DFT results

We ran PBE+U on tetragonal Ba₂BiCoO₆ (barium bismuth cobalt oxide) (I4/mmm, #139) and found that its mean atomic volume is 14.7 Å³/atom.
We ran DFT-PBE on cubic Ba₃Sb (barium antimonide) (Pm3̄m, #221) and found that its magnetic moment is 0.00 μB/atom.
We ran DFT-PBE on orthorhombic Ho₂ReOsB₄ (holmium rhenium osmium boride) (Pmn2₁, #31) and found that its bulk modulus B0 is 209 GPa.
When monoclinic Ba₄Fe₃O₉ (barium iron oxide) (Cm, #8) is calculated with DFT-r2SCAN, the mean atomic volume is 15.4 Å³/atom.
We ran DFT-r2SCAN on TiNiAl (P-62m) and found that its bulk modulus B0 is 157 GPa.
When monoclinic BrCY (C2/m, #12) is calculated with r2SCAN+rVV10, the crystal density is 4.67 g/cm^3, the cohesive energy is 5.82 eV/atom and the DOS at the Fermi level is 0.243 per eV per atom.
When anti-rutile dititanium nitride is calculated with DFT-PBE, the bulk modulus B0 is 203 GPa.
We ran r2SCAN+rVV10 on CsRhF4 (P4/mbm) and found that its mean atomic volume is 16.1 Å³/atom.
We ran DFT-r2SCAN on hexagonal Ba₂CrRuO₆ (barium chromium ruthenium oxide) (P6̄m2, #187) and found that its heat of formation is -2.40 eV/atom.
When hexagonal V₄WGaC₄ (vanadium tungsten gallium carbide) (P6̄m2, #187) is calculated with DFT-r2SCAN, the bulk modulus B0 is 259 GPa.
When monoclinic MgMn₂P₂ (magnesium manganese phosphide) (P2₁/m, #11) is calculated with r2SCAN+rVV10, the site magnetic moment (max.) is 4.06 Bohr magnetons, the net magnetization is 0.00 T and the E(lowest non-FM order) − E(FM) is -345 meV per magnetic atom.
When hexagonal Sr₂H₃ (strontium hydride) (P6₃/mmc, #194) is calculated with DFT-HSE06, the calculated electronic band gap is 0.00 eV.